DFT results

formula; space group; case; method; result
PdPt₂; P-3m1; same cell size and shape as PdNi₂; DFT-PBE; "average distance from each atom to its closest neighbor 2.569 Å; mean distance d_avg of the 12 nearest atoms from the Pt site 2.617 Å"
HfZrNb₃CN₄; Imm2; (001) plane strained biaxially by -3%, remaining dimensions unchanged; DFT-PBE; "average distance from each atom to its closest neighbor 2.166 Å; d_min(C–first shell) 2.165 Å; longest C bond length in the first coordination shell 2.233 Å"
CdI2-type hafnium disulphide; -; uniaxial [1-100] strain of +2%, laterally clamped; PBE+D3(BJ); "average distance from each atom to its closest neighbor 2.539 Å; d_min(Hf–first shell) 2.539 Å; longest Hf bond length in the first coordination shell 2.554 Å"
Rb4ZrSe4; P-43m; on the lattice of Rb4TiSe4; DFT-PBEsol; "average distance from each atom to its closest neighbor 2.925 Å; mean distance d_avg of the 4 nearest atoms from the Zr site 2.519 Å"
TiPtNi₂Si₄; Pm; same cell size and shape as ZrPtNi₂Si₄; DFT-PBEsol; "average distance from each atom to its closest neighbor 2.364 Å; mean distance d_avg of the 13 nearest atoms from the Ti site 2.907 Å"
NbReS₄; -; freestanding sheet; DFT-PBE; "average distance from each atom to its closest neighbor 2.410 Å; thickness t measured between outermost atomic centres 3.197 Å; a-axis length 3.207 Å; b 5.558 Å; mean distance d_avg of the 6 nearest atoms from the Re site 2.404 Å"
AgCuS; Cmcm; -3.6% biaxial strain in the (010) plane, other dimensions held; DFT-PBE; "average distance from each atom to its closest neighbor 2.310 Å; d_min(Ag–first shell) 2.446 Å; longest Ag bond length in the first coordination shell 2.446 Å"
rhenium (Re); P6₃/mmc; uniaxial [0001] strain of +3%, laterally clamped; DFT-PBE; "average distance from each atom to its closest neighbor 2.775 Å; d_min(Re–first shell) 2.775 Å; longest Re bond length in the first coordination shell 2.807 Å"
CdZnCl₄; C2/m; shear strain of +1.5% between the [010] and [001] directions; PBE+D3(BJ); "average distance from each atom to its closest neighbor 2.502 Å; d_min(Cd–first shell) 2.614 Å; longest Cd bond length in the first coordination shell 2.639 Å"
MgCd4O5; Cm; +2% uniaxial strain along [010], other dimensions held; DFT-PBEsol; "average distance from each atom to its closest neighbor 2.114 Å; d_min(O–first shell) 1.984 Å; longest O bond length in the first coordination shell 2.210 Å"
Pb₃Ge₅; Cm; same cell size and shape as Sn₃Ge₅; DFT-PBE; "average distance from each atom to its closest neighbor 2.546 Å; mean distance d_avg of the 4 nearest atoms from the Pb site 2.732 Å"
HfSi₂O₆; C222; shear strain of +5.4% between the [100] and [010] directions; DFT (LDA); "average distance from each atom to its closest neighbor 1.647 Å; d_min(Hf–first shell) 1.908 Å; longest Hf bond length in the first coordination shell 1.927 Å"
Hf3TiTe8; -; sheet; DFT-PBEsol; "average distance from each atom to its closest neighbor 2.817 Å; thickness t measured between outermost atomic centres 3.589 Å; a-axis length 3.828 Å; b 13.29 Å; mean distance d_avg of the 3 nearest atoms from the Te site 2.834 Å"
MnP-type platinum monosilicide; -; (001) plane strained biaxially by -3.6%, remaining dimensions unchanged; DFT-r2SCAN; "average distance from each atom to its closest neighbor 2.393 Å; d_min(Pt–first shell) 2.393 Å; longest Pt bond length in the first coordination shell 2.858 Å"
TiBr2; -; sheet, +2.4% uniaxial strain along a shortest lattice vector, other dimensions held; DFT-r2SCAN; "average distance from each atom to its closest neighbor 2.603 Å; thickness t measured between outermost atomic centres 3.758 Å; d_min(Br–first shell) 2.577 Å; longest Br bond length in the first coordination shell 2.854 Å"
Si3C2; Cm; +1.6% uniaxial strain along [010], other dimensions held; DFT-PBE; "average distance from each atom to its closest neighbor 1.865 Å; d_min(Si–first shell) 1.857 Å; longest Si bond length in the first coordination shell 2.396 Å"
MgZnO2; P-4m2; +1.5% biaxial strain in the (001) plane, other dimensions held; DFT-PBE; "average distance from each atom to its closest neighbor 2.012 Å; d_min(Mg–first shell) 2.006 Å; longest Mg bond length in the first coordination shell 2.006 Å"
Cd2Zn3Se2Te3; R3m; on the lattice of Mg2Zn3Se2Te3; DFT-PBE; "average distance from each atom to its closest neighbor 2.626 Å; mean distance d_avg of the 4 nearest atoms from the Cd site 2.692 Å"
GeSc₂Se₂Te₂; -; freestanding sheet, -0.5% in-plane biaxial strain; rev-vdW-DF2; "average distance from each atom to its closest neighbor 2.753 Å; thickness t measured between outermost atomic centres 10.60 Å; d_min(Sc–first shell) 2.785 Å; longest Sc bond length in the first coordination shell 2.843 Å"
Fe₅PtNi₄; P4/mmm; shear strain of +5.4% between the [100] and [001] directions; DFT-PBEsol; "average distance from each atom to its closest neighbor 2.446 Å; d_min(Fe–first shell) 2.434 Å; longest Fe bond length in the first coordination shell 2.707 Å"
Fe2SeTe; -; sheet; DFT-PBEsol; "average distance from each atom to its closest neighbor 2.405 Å; thickness t measured between outermost atomic centres 3.416 Å; a-axis length 3.509 Å; mean distance d_avg of the 8 nearest atoms from the Fe site 2.466 Å"
Hf₂ZrTiO₈; P2/m; uniaxial [001] strain of +1.5%, laterally clamped; DFT-PBEsol; "average distance from each atom to its closest neighbor 2.036 Å; d_min(Hf–first shell) 2.065 Å; longest Hf bond length in the first coordination shell 2.098 Å"
Ir₃Ni₅Ge₂Si₆; Pm; (001) plane strained biaxially by +2%, remaining dimensions unchanged; DFT-PBE; "average distance from each atom to its closest neighbor 2.369 Å; d_min(Ni–first shell) 2.307 Å; longest Ni bond length in the first coordination shell 3.025 Å"
KNaGeF₆; F-43m; (001) plane strained biaxially by -1.5%, remaining dimensions unchanged; DFT-PBE; "average distance from each atom to its closest neighbor 1.997 Å; d_min(Na–first shell) 2.254 Å; longest Na bond length in the first coordination shell 2.311 Å"